Simulation summary

compound  symmetry  system  functional  remark  result
HfMoN2  P-6m2  Zr substituting for Hf, 11.1% Zr  DFT-PBEsol  doubtful: differences from other cells or methods may come from unequal k-meshes, smearings or other settings  density of states within about 0.4 eV of the Fermi energy 0.542 states/eV per atom
CoPd  Pmmn  (100) slab, film 4.0 angstroms in thickness  DFT-PBEsol  -  net magnetic moment μ 1.19 Bohr magnetons per atom